Computed values

At the HSEsol level, Sr7Au3 (space group P63mc) shows a D(E) averaged from about 0.4 eV below to about 0.4 eV above E<sub>F</sub> of 0.657 states/eV per atom.
According to HSE06, a substitutional zinc impurity at the gallium site in Ga1 Ge7 Zr4 (space group C2) (1/4 substitution) has a D(E) averaged from about 0.4 eV below to about 0.4 eV above E<sub>F</sub> of 0.199 states/eV per atom.
At the PBEsol level, a substitutional cobalt impurity at the iron site in Fe1 Ir1 Pt6 (space group C2/m) (1/4 substitution) shows a D(E) averaged from about 0.4 eV below to about 0.4 eV above E<sub>F</sub> of 1.018 states/eV per atom, a near-E<sub>F</sub> spin polarization of -0.77 %, a M<sub>tot</sub> per cell of 16.98 μB and a highest spin magnetic moment among all atomic sites of 3.185 μB.
According to HSE06, Ge1 Si1 W1 (space group I4mm) has a D(E) averaged from about 0.4 eV below to about 0.4 eV above E<sub>F</sub> of 0.105 states/eV per atom.
According to r²SCAN+SOC, Hf3PtS4Te4 (space group P2/m) has a D(E) averaged from about 0.4 eV below to about 0.4 eV above E<sub>F</sub> of 0.265 states/eV per atom.
According to PBEsol, a substitutional copper impurity at the nickel site (next to 5 Co, 4 Ni and 3 Pd) in Co4 Ni3 Pd3 (space group Cm) (1/9 substitution) has a D(E) averaged from about 0.4 eV below to about 0.4 eV above E<sub>F</sub> of 1.133 states/eV per atom, a near-E<sub>F</sub> spin polarization of -69.42 %, a M<sub>tot</sub> per cell of 29.86 μB and a highest spin magnetic moment among all atomic sites of 1.898 μB.
At the OFR2 level, Au16 Fe2 Ti9 (space group C2/m) (far configuration) shows a D(E) averaged from about 0.4 eV below to about 0.4 eV above E<sub>F</sub> of 0.451 states/eV per atom.
At the r²SCAN+D3(BJ) level, a neutral S vacancy in Pt2SSe3 (space group P3m1) (24-atom cell) shows a D(E) averaged from about 0.4 eV below to about 0.4 eV above E<sub>F</sub> of 0.270 states/eV per atom.
According to mBEEF, Ag1 Al3 Mn2 (space group P4/mmm) has a D(E) averaged from about 0.4 eV below to about 0.4 eV above E<sub>F</sub> of 0.423 states/eV per atom, a near-E<sub>F</sub> spin polarization of -12.31 % and a highest spin magnetic moment among all atomic sites of 2.878 μB.
According to r²SCAN+rVV10, a substitutional platinum impurity at the nickel site (site 1 of 3) in Fe3 Mn1 Ni3 (space group R3m) (Pt doping level: 8.33%) has a D(E) averaged from about 0.4 eV below to about 0.4 eV above E<sub>F</sub> of 0.825 states/eV per atom, a near-E<sub>F</sub> spin polarization of -60.11 %, a M<sub>tot</sub> per cell of 55.71 μB and a highest spin magnetic moment among all atomic sites of 3.371 μB.
At the HSE12s level, neutral zinc on the nickel site in Ga1 Ni1 Zn1 (space group P4<sub>2</sub>/mmc) (supercell size: 24 atoms) shows a D(E) averaged from about 0.4 eV below to about 0.4 eV above E<sub>F</sub> of 0.266 states/eV per atom.
According to r²SCAN, Nb substituting for V (next to 8 V) in V7Ru (space group Im-3m) (1 in 28) has a D(E) averaged from about 0.4 eV below to about 0.4 eV above E<sub>F</sub> of 1.242 states/eV per atom.